BaSnN3 in Pm-3m, at 1.5 GPa by DFT (PBE) → volume 15.6 Å³ per atom
In3GaSe3S in No. 156, ε_biax = -4.5% in the (0001) plane by DFT (LDA) → volume 24.9 Å³ per atom
Ti4AlSiC2 in No. 6, at 20 GPa by DFT (PBE) → electronic DOS in a window of about ±0.2 eV centered on the Fermi energy 0.385 states/eV per atom
RbAlPBr in No. 9, +1.5% biaxial strain in (100), no Poisson relaxation by vdW-DF-C09 → effective mass of electrons 0.28 m_e
MgZn3O4 in I-42m, +0.75% biaxial strain in the (100) plane by rigid-ion Morse (force field) → volume 11.8 Å³ per atom
platinum nickel germanide (PtNi3Ge4) in No. 11 by DFT (PBE) → avg. NN distance at the Pt site (10 neighbors) 2.681 Å
intermetallic NiAl2 in No. 71 by DFT (r2SCAN) → volume 13.0 Å³ per atom
vanadium ruthenium silicide (VRuSi) in No. 216, constrained to the VNiSi lattice by vdW-DF2 → theoretical Eg 0.00 eV
TiWPtCu in P4mm by DFT (PBEsol) → electronic DOS in a window of about ±0.2 eV centered on the Fermi energy 1.089 states/eV per atom, average vF 1.989 10⁵ m/s
rhombohedral BiAlO3 in No. 161, ε_biax = -2% in the (0001) plane by DFT (PBEsol) (remark: doubtful) → energy difference ΔE with respect to the unstrained lattice 11.91 meV per atom
Fe2CoPt2Ir3 in Pmm2 by DFT (PBEsol) → total magnetic moment per atom 0.98 μ_B/atom
InGaP2 in P3m1, -0.8% uniaxial strain along [0001] by DFT (LDA) → average transverse strain 0.173 %
Cr2AlGaO6 in R3 by PET-OMat-S (machine-learned potential) (remark: not the ground state) → volume 9.8 Å³ per atom
aluminum scandium indium nitride (AlSc6InN8) in No. 12 by SevenNet-0 (machine-learned potential) → E_form -1.57 eV per atom
ZrSiO4 in Cmmm by DFT (PBE) → theoretical minimum direct band gap 1.465 eV
intermetallic Au3Sn in No. 221 by DFT (LDA) → electronic DOS in a window of about ±0.2 eV centered on the Fermi energy 0.344 states/eV per atom, polycrystalline shear modulus in the Voigt-Reuss-Hill approximation 15.60 GPa, polycrystalline Young's modulus (Hill) 45.22 GPa, C11 168.2 GPa, C12 137.9 GPa, C44 15.92 GPa